{"compound": "As₄TeSe₅", "system": "2D form", "method": "HSE06@PBE", "remark": "doubtful", "IP [eV]": 5.36}
{"compound": "(010)-oriented ScCu₂AlO₄ surface", "space_group": "No. 12", "system": "7.6 Å film", "method": "DFT (LDA)", "IP [eV]": 4.71}
{"compound": "(110)-oriented Cs₂PdPt₂Se₄ surface", "space_group": "No. 69", "system": "5.7 Å film", "method": "DFT (r2SCAN)", "remark": "doubtful: the cells may differ in a second way, such as a distortion that only some of them made, so their differences needn't come from the stated change", "IP [eV]": 3.47}
{"compound": "(0001)-oriented quartz-type germanium oxide surface", "system": "9.5 Å film", "method": "PBEsol+SOC", "IP [eV]": 8.24}
{"compound": "3R-molybdenum(IV) selenide", "space_group": "No. 160", "system": "2D form, 2 layers", "method": "rev-vdW-DF2", "remark": "doubtful", "IP [eV]": 5.31}
{"compound": "InAs (indium monoarsenide)", "system": "slab model of the (110) surface, about 9 Å thick, with P for the outermost As", "method": "HSE06@PBE", "IP [eV]": 5.45}
{"compound": "In₂TeS", "system": "2D form", "method": "DFT (r2SCAN)", "remark": "doubtful", "IP [eV]": 6.10}
{"compound": "AlN", "space_group": "P-6m2", "system": "sheet, 3 layers", "method": "rVV10", "IP [eV]": 5.19, "measured": "AlN (P63mc): ionisation energy = 9.5 eV (air-exposed epitaxial film, unchanged after sputter and anneal, synchrotron ARUPS)"}
{"compound": "(001)-oriented rock-salt tin monotelluride surface", "system": "15.7 Å film", "method": "DFT-PBE", "IP [eV]": 4.03}
{"compound": "(112̄0)-oriented Al₂CS surface", "space_group": "No. 166", "system": "9.6 Å film", "method": "PBE+D4", "IP [eV]": 4.79}
{"compound": "(112̄0)-oriented Pb₂SnS₂Te surface", "space_group": "No. 156", "system": "6.5 Å film", "method": "DFT-PBEsol", "IP [eV]": 4.29}
{"compound": "B₂CSe", "space_group": "No. 160", "system": "2D form, 4 layers", "method": "rev-vdW-DF2", "remark": "doubtful", "IP [eV]": 3.88}